Computed values

r2SCAN+rVV10 gives a free-standing (001) slab of polar orthorhombic (Pca21) ZrO2 with 6 cation layers ([001] polar axis, 1×2 in-plane cell, 3 F⁻ per 53 Å² cell added to the positive side, each paired with one F replacing O on the negative side) (remark: not checked against measurements; includes the effect of the field from its faces' net charge) an area-normalized excess energy ΔE/2A (average of both faces, relative to the crystal and free HF and H2O at 0 K) of 0.609 J/m² and an energy above the monoclinic bulk (space group P21/c), with HF and H2O referenced to the free molecules at 0 K of 203.8 meV per cation.
PBEsol on r2SCAN+rVV10 geometries gives a vacuum-separated HfO2 (110) slab containing 6 cation planes and constructed from the tetragonal structure (space group P42/nmc) (hkl in the 3.6 × 3.6 × 5.2 Å cell setting, O → 2 Cl substitution at a coverage of 1 per 26 Å² on each surface) (remark: not checked against measurements; the film left that phase as it relaxed, and what it became depends on the search) an area-normalized excess energy ΔE/2A (average of both faces, relative to the crystal and free HCl and H2O at 0 K) of 0.660 J/m², an energy above the monoclinic bulk (space group P21/c), with HCl and H2O referenced to the free molecules at 0 K of 313.5 meV per cation and an absolute electrostatic potential energy difference between the vacuum regions on either side of the slab of 0.00 eV.
LDA on r2SCAN+rVV10 geometries predicts that a free-standing (111) slab of polar orthorhombic (Pca21) Hf0.5Zr0.5O2 with 5 cation layers ([001] polar axis, alternating Hf/Zr cation planes, OH⁻ adsorption on the positive face and H⁺ adsorption on the negative face, 3 of each per 91 Å² (1×2) cell) (remark: not checked against measurements; includes the effect of the field from its faces' net charge) has a surface excess energy per unit area relative to the parent crystal and gaseous H2O at 0 K, averaged over both sides of 1.000 J/m², a ΔE vs. bulk m-phase (P21/c) and free H2O at 0 K of 326.6 meV per cation and a ΔE per surface charge pair added by H2O uptake, vs. the bare slab (negative if favorable) of -2.230 eV.